Calculated properties

Calculations on Pd12Te5 [I4/m] with r2SCAN yield a modulus of elasticity in shear of 14 GPa and a modulus of elasticity in tension of 41 GPa.

With r2SCAN+U+rVV10, we obtain for Tl7V2O2Cl9 [Pmmm] an average volume per atom of 23.4 A^3/atom.